DFT results

## sublimation Al2(C4H7O3)2(Me)4(s) → Al2(C4H7O3)2(Me)4(g) (C4H7O3 has SMILES COC(=O)C(C)[O-]), molecular crystal, space group P21/c, Z = 2 in the primitive cell, hypothetical structure based on the Ga analogue
PBE0-D4//rev-vdW-DF2 results
remark: the same calculation in rev-vdW-DF2 missed its lab check on differences between like compounds
static sublimation energy without vibrational contributions: 130.1 kJ mol⁻¹
subl. enthalpy (298 K): 123.2 kJ mol⁻¹
D4 dispersion contribution to the static sublimation energy: 124.1 kJ mol⁻¹

## solid Co2(C8H12O)(CO)6 (C8H12O has SMILES C#CC1(O)CCCCC1), P1̄ molecular crystal with 4 formula units in the primitive unit cell
PBE0-D4//rev-vdW-DF2 results
remark: the same calculation in rev-vdW-DF2 missed its lab check on differences between like compounds
static sublimation energy without vibrational contributions: 104.7 kJ mol⁻¹
heat of sublimation at 298 K (approximated as static energy − 2RT): 99.8 kJ mol⁻¹
D4 dispersion contribution to the static sublimation energy: 114.7 kJ mol⁻¹

## solid-phase W(C₅H₅)(CO)₃H, P21/c molecular crystal with 4 formula units in the primitive unit cell
r2SCAN+rVV10//rev-vdW-DF2 results
remark: the same calculation in rev-vdW-DF2 missed its lab check on differences between like compounds
static sublimation energy without vibrational contributions: 97.6 kJ mol⁻¹
subl. enthalpy (298 K): 92.5 kJ mol⁻¹

## sublimation 1/2 Cu2(C10H21N2O)2(s) → CuC10H21N2O(g) (C10H21N2O has SMILES CC(C)N=C([N-]C(C)C)OC(C)C), molecular solid with P21/c symmetry, 4-formula-unit primitive cell, idealized ordered version of a disordered crystal
rev-vdW-DF2 results
remark: this method missed its lab check on differences between like compounds; this functional's sublimation energies depend on the pseudopotentials
static sublimation energy without vibrational contributions: 301.9 kJ mol⁻¹
heat of sublimation at 298 K (approximated as static energy − 2RT): 296.9 kJ mol⁻¹

## solid Ir(C7H9O2)3 (C7H9O2 has SMILES CC(=O)C1=C([O-])CCC1), molecular crystal, space group P21/c, Z = 4 in the primitive cell, hypothetical structure based on the Al analogue
r2SCAN-D4//rev-vdW-DF2 results
remark: the same calculation in rev-vdW-DF2 missed its lab check on differences between like compounds
static sublimation energy without vibrational contributions: 172.3 kJ mol⁻¹
heat of sublimation at 298 K (approximated as static energy − 2RT): 167.3 kJ mol⁻¹
D4 dispersion contribution to the static sublimation energy: 107.5 kJ mol⁻¹

## solid-phase Mn(CO)₅Cl, crystal of discrete molecules packed in Pnma, primitive cell of 4 f.u.
r2SCAN-D4//rev-vdW-DF2 results
remark: the same calculation in rev-vdW-DF2 missed its lab check on differences between like compounds
static sublimation energy without vibrational contributions: 86.4 kJ mol⁻¹
subl. enthalpy (298 K): 81.5 kJ mol⁻¹
D4 dispersion contribution to the static sublimation energy: 42.6 kJ mol⁻¹

## sublimation 1/2 Ga2(tBu)4(CH5N2)2(s) → GaC9H23N2(g) (CH5N2 has SMILES CN[NH-]), P21/c molecular crystal with 4 formula units in the primitive unit cell
r2SCAN+rVV10//rev-vdW-DF2 results
remark: the same calculation in rev-vdW-DF2 missed its lab check on differences between like compounds
static sublimation energy without vibrational contributions: 163.9 kJ mol⁻¹
heat of sublimation at 298 K (approximated as static energy − 2RT): 159.0 kJ mol⁻¹

## sublimation 1/2 In2(C2H6NO)2(Me)4(s) → InC4H12NO(g) (C2H6NO has SMILES CN(C)[O-]), molecular crystal, space group P21/c, Z = 2 in the primitive cell, hypothetical structure based on the Ga analogue
rev-vdW-DF2 results
remark: this method missed its lab check on differences between like compounds; the real compound may be bridged, and far less volatile; this functional's sublimation energies depend on the pseudopotentials
static sublimation energy without vibrational contributions: 125.0 kJ mol⁻¹
subl. enthalpy (298 K): 118.6 kJ mol⁻¹

## solid Hf(C5Me5)(CH6B)3 (CH6B has SMILES [BH3-]C), molecular crystal, space group P43, 4 formula units per primitive cell, hypothetical packing copied from the Zr analogue
r2SCAN+rVV10//rev-vdW-DF2 results
remark: the same calculation in rev-vdW-DF2 missed its lab check on differences between like compounds
static sublimation energy without vibrational contributions: 113.4 kJ mol⁻¹
heat of sublimation at 298 K (approximated as static energy − 2RT): 108.4 kJ mol⁻¹

## solid Y(C5Me5)2(allyl), P21/c molecular crystal with 4 formula units in the primitive unit cell
PBE0-D4//rev-vdW-DF2 results
remark: the same calculation in rev-vdW-DF2 missed its lab check on differences between like compounds
static sublimation energy without vibrational contributions: 104.5 kJ mol⁻¹
heat of sublimation at 298 K (approximated as static energy − 2RT): 99.5 kJ mol⁻¹
D4 dispersion contribution to the static sublimation energy: 123.0 kJ mol⁻¹

## solid Ga(C10H18N3)H2 (C10H18N3 has SMILES CN(C)Cc1ccc(CN(C)C)[n-]1), molecular crystal, space group P21/c, 4 formula units per primitive cell, hypothetical packing copied from the Al analogue
r2SCAN+rVV10//rev-vdW-DF2 results
remark: the same calculation in rev-vdW-DF2 missed its lab check on differences between like compounds
static sublimation energy without vibrational contributions: 100.2 kJ mol⁻¹
heat of sublimation at 298 K (approximated as static energy − 2RT): 95.3 kJ mol⁻¹

## sublimation Ga2(C8H14BO)2(Me)4(s) → Ga2(C8H14BO)2(Me)4(g) (C8H14BO has SMILES [O-]B1C2CCCC1CCC2), molecular crystal, space group Ibam, 2 formula units per primitive cell
rev-vdW-DF2 results
remark: this method missed its lab check on differences between like compounds; this functional's sublimation energies depend on the pseudopotentials
static sublimation energy without vibrational contributions: 144.8 kJ mol⁻¹
heat of sublimation at 298 K (approximated as static energy − 2RT): 139.9 kJ mol⁻¹
ΔE (crystal → unrelaxed gas-phase molecules): 146.9 kJ mol⁻¹
ΔE_relax (isolated molecule, crystal geometry → optimized geometry): -2.1 kJ mol⁻¹